DFT results

r²SCAN+rVV10 run on tetragonal HfO2 (P42/nmc) whose cation sites are 6.25% Al and 3.12% Ce and whose O sites are 1.56% vacant for charge compensation, σ = 0, single SQS configuration, Hf29Al2CeO63 (remark: the tetragonal cell is distorted, and is tetragonal only on average) finished: CN_eff(O) = 3.2, average bond length of O = 2.102 Å
PBEsol on rescaled r²SCAN geometries run on Cu (copper) in Fm-3m, freestanding 1.43 nm thick membrane with (100) surface orientation, made, number of atomic layers N = 8 (remark: this method missed its lab check on elements' work functions) finished: workfunction ϕ = 4.64 eV
HSE06 run on Si (elemental silicon), substitutional gallium impurity adjacent to an interstitial carbon atom, spin-polarized, total moment 1 μB at charge state 0 and 0 μB at charge state -1, not the lowest-energy structure but a metastable one at charge state 0 (remark: from an extrapolated curve; such barriers missed their lab check, and real ones can be far lower) finished: classical hole-capture energy barrier from the crossing of the configuration-coordinate curves, initial charge -1 = 1.24 eV
LC-ωPBE-D3(BJ)/SMD//B3LYP-D4 run on aqueous GeH2(OH)-TeGeH3 + HF reaction (Ge–Te cleavage, GeTe cluster model), 3 additional explicit H₂O, etchant at 1 mol L⁻¹, associative reaction path (remark: this method missed its lab check) finished: reactant-complex free energy at 25 °C, referenced to the free reactants = 18.3 kJ/mol, Gibbs free energy of the first transition state (Ge-F bond formation and 2 H transfers) relative to the separated reactants at 25 °C = 58.6 kJ/mol, G(adduct intermediate) − G(separated reactants) at 25 °C = 55.5 kJ/mol, ΔG(isolated reactants → transition state 2) for cleavage of the Ge–Te bond at 25 °C = 66.8 kJ/mol, Gibbs free energy of the product complex relative to the separated reactants at 25 °C = 54.1 kJ/mol
r²SCAN+rVV10 run on bare TiN(100), CF3COOH adsorbed, 1.16 nm² cell finished: minimum interatomic distance between O of the adsorbed molecule and Ti of the substrate surface = 1.88 Å, minimum interatomic distance between C of the adsorbed molecule and Ti of the substrate surface = 2.25 Å, largest relative C–O bond length change (elongation) in the adsorbed molecule = 18 %, net molecular charge in the adsorbed state (Bader partitioning) = -1.21 e
ωB97M-V//ωB97X-D3(BJ) run on the gas-phase dissociation Fe(CO)4(NCMe)⁺ → Fe(CO)4 + MeCN⁺, NCMe: acetonitrile (remark: not checked against measurements; the double hybrid and the other functionals disagree; far from the other functionals; a ground state's spin is unsure) finished: energy of dissociation at 0 K = 6.55 eV
LDA run on AlN (wurtzite), Yb content 4.17% of cation sites, σ = 0, single SQS configuration, Al46Yb2N48 (remark: the same calculation in r2SCAN+rVV10 missed its lab check) finished: thickness-mode electromechanical coupling coefficient kt² = 9.0 %
DD-r²SCAN run on alpha-aluminium oxide in R-3c, zirconium on the aluminum site, most stable geometry for each charge state (remark: the supercell may bias an open shell's anisotropy; not checked against measurements) finished: P_min (q = 0), lowest principal value of the elastic dipole tensor P_ij (P > 0 for expansion) = 16.3 eV, intermediate eigenvalue of the elastic dipole tensor in charge state 0 (positive for lattice expansion) = 22.5 eV, maximum eigenvalue of the elastic dipole tensor P_ij for q = 0 (positive = expansive) = 24.0 eV
r²SCAN+rVV10 run on self-supporting (011)-cut sheet of orthorhombic HfO2 (polar space group Pmn2_1, No. 31) made up of 3 layers of cations, 3.4 × 5.1 × 3.8 Å cell setting, bare surfaces identified by the as-cleaved polarization direction (remark: not checked against measurements; the film left that phase as it relaxed, and what it became depends on the search) finished: average bond distance in metal layer 1 counting from the positively polarised surface = 2.107 Å, average bond distance in metal layer 2 counting from the positively polarised surface = 2.123 Å, average bond distance in metal layer 3 counting from the positively polarised surface = 2.107 Å
B2GP-PLYP-D3(BJ)//ωB97X-D3(BJ) run on gas-phase dissociative electron attachment e⁻ + GaMe2(OiPr) → GaMe2 + OiPr⁻ (remark: not checked against measurements) finished: thermodynamic threshold energy at 0 K = 2.45 eV
RPBE//rev-vdW-DF2 run on cyclo[CCCH2CHCHCCHCH] adsorbed on Al/Ir-terminated IrAl(110) (remark: the same calculation in rev-vdW-DF2 missed its lab check) finished: formation energy with CH4(g) and H2(g) as reference states = 11.72 eV
binary-encounter-Bethe (BEB) theory on Hartree-Fock orbitals with an ωB97M-V threshold run on gaseous WOI2, name: diiodooxotungsten (remark: not checked against measurements; its ionization threshold is unsure; Hartree-Fock's electronic state may differ from DFT's) finished: k_iz (Maxwellian, T_e = 2 eV) = 5.9e-16 m³/s, k_iz (Maxwellian, T_e = 3 eV) = 4.5e-15 m³/s, k_iz (Maxwellian, T_e = 5 eV) = 2.7e-14 m³/s, k_iz (Maxwellian, T_e = 10 eV) = 1.2e-13 m³/s
rev-vdW-DF2 run on O–P bond cleavage in adsorbed PO, leaving O* and P*, on CoSi(100) with mixed Co/Si termination (remark: not checked against measurements) finished: reaction energy with each species adsorbed separately = -0.23 eV
PBE0-D3(BJ)//ωB97X-D3(BJ) run on gas-phase reaction Mo(CO)5 + SiH3NHSiH3 → MoH(N(SiH3)2)(CO)5, second reactant: a molecular model of an imide bridge; surface modeled: silicon nitride (remark: not checked against measurements; the product's new H bridges the metal and a ligand's carbon) finished: ΔH of reaction at 298 K = 53.1 kJ/mol
transition-state theory with Eckart tunneling on PBE0-D3(BJ)//ωB97X-D3(BJ) run on gas-phase reaction of Ti(N(CH3)2)4 with SiH4 to form Ti(N(CH3)2)3(SiH3) and HN(CH3)2 (remark: not checked against measurements) finished: log10(k_∞/cm³ molecule⁻¹ s⁻¹) at 100 °C = -28.9, log10(k_∞/cm³ molecule⁻¹ s⁻¹) at 200 °C = -25.5, log10(k_∞/cm³ molecule⁻¹ s⁻¹) at 300 °C = -23.3, log10(k_∞/cm³ molecule⁻¹ s⁻¹) at 400 °C = -21.7
RPBE//rev-vdW-DF2 run on the reaction CH3C(N)NH2* → CH3C(N)NH* + H* on Co(0001) finished: E_a from the adsorbed reactant = 1.31 eV
DD-PBE0 run on H interstitial in amorphous Ga2O3, number of atoms: 180, sample index: 3, Fermi level: CBM, reference: ½H2 (remark: a learned potential made the glass; the activation energy is too high, to judge by measurements) finished: E_f + E_m (lowest formation energy, long-range migration barrier), q = +1 = 1.64 eV
r²SCAN run on Al3Sc (scandium trialuminide) in Pm-3m, freestanding 3.07 nm thick membrane with (111) surface orientation, made, number of atomic layers: 13, T: 300 K, transport axis: [1-21] (remark: not checked against measurements) finished: Sharvin conductance per width G_Sh/W at a Fermi-level offset of -0.2 eV = 17.3 G₀/nm, Sharvin conductance per width G_Sh/W at a Fermi-level offset of -0.1 eV = 15.2 G₀/nm, Sharvin conductance per width G_Sh/W at a Fermi-level offset of +0.1 eV = 14.8 G₀/nm, Sharvin conductance per width G_Sh/W at a Fermi-level offset of +0.2 eV = 14.9 G₀/nm
r²SCAN run on a-InGaO (In:Ga = 1:1), Ga atom (bonded to 4 O; to 5 O without the defect; 3.46 Å from the defect) at an O vacancy (charge 0; the missing O was bonded to 2 In and 1 Ga; nearest metals Ga at 1.5 Å, In at 1.7 Å, In at 2.7 Å, Ga at 3.1 Å and Ga at 3.2 Å) (remark: not checked against measurements; a learned potential made the glass; with the core hole its sign may differ) finished: initial-state ΔBE(Ga 1s) vs. the Ga mean in the defect-free film = 0.56 eV, ΔE_B(Ga 1s, initial state) with respect to the same site in the defect-free cell = 0.11 eV
r²SCAN run on amorphous InGaZnO_x (In/Ga/Zn molar ratio 1/3/2), Ga atom (with a share of the trapped electrons; neighbours O at 1.84, 1.85 and 1.89 Å; nearest metal Ga at 2.87 Å; 1.67 Å from the defect) at an O vacancy (charge 0; the missing O was bonded to 2 Ga and 1 Zn; nearest metals Ga at 1.6 Å, Ga at 1.7 Å, Zn at 1.8 Å, Ga at 3.7 Å and Zn at 3.9 Å) (remark: a learned potential made the glass) finished: change in atomic-sphere s occupancy Δn_s (same atom, with the defect minus without) = 0.04
HSE06 ΔSCF on r²SCAN geometries run on amorphous InGaZnO_x (In/Ga/Zn molar ratio 2/1/3), Ga atom (with a share of the trapped electrons; neighbours O at 1.80, 1.88 and 1.91 Å; nearest metal In at 2.87 Å; 1.67 Å from the defect) at an O vacancy (charge 0; the missing O was bonded to 2 In, 1 Ga and 1 Zn; nearest metals Ga at 1.7 Å, In at 2.1 Å, In at 2.4 Å, Zn at 2.7 Å and Zn at 2.9 Å) (remark: not checked against measurements; a learned potential made the glass; it may ionize in a larger cell) finished: Ga 2p core-level shift (CLS) from the mean Ga binding energy in the pristine film = -1.41 eV
HSE06 run on single hydrogen atom at an oxygen vacancy site in amorphous In-Ga-Zn oxide, cation ratio In:Ga:Zn = 1:2:1, site-averaged (7 sites) with 1 In + 2 Ga in the surrounding shell (remark: a learned potential made the glass; not checked against measurements; the RPA puts such levels lower in energy; some of its traps are shallow in r2SCAN, and may ionise in a larger cell) finished: charge-state transition level (1-/1+) under the CBM = -0.50 eV, thermodynamic transition level ε(+1/-1) measured downwards from the CBM, after any downhill hop in each charge state = -0.62 eV
ωB97M-V//ωB97X-D3(BJ) run on abstraction AlH(CH3)2(g) + NH2(g) → AlH(CH2)(CH3)(g) + NH3(g) finished: ΔH of reaction at 298 K = -36.6 kJ/mol, reaction Gibbs energy Δ_rG at 100 °C and 1 bar = -35.0 kJ/mol, reaction Gibbs energy Δ_rG at 200 °C and 1 bar = -35.0 kJ/mol, reaction Gibbs energy Δ_rG at 300 °C and 1 bar = -35.0 kJ/mol, reaction Gibbs energy Δ_rG at 400 °C and 1 bar = -35.2 kJ/mol
HSE06 run on AlAs (aluminium arsenide), tin on the arsenic site (remark: not checked against measurements) finished: 300 K emission peak width (FWHM) for capture of a CBM electron by the 0 charge state = 0.34 eV